{"compound": "orthorhombic In2ZrMg", "space_group": "Cmmm, No. 65", "method": "r²SCAN", "atomic volume [Å3/atom]": 22.0}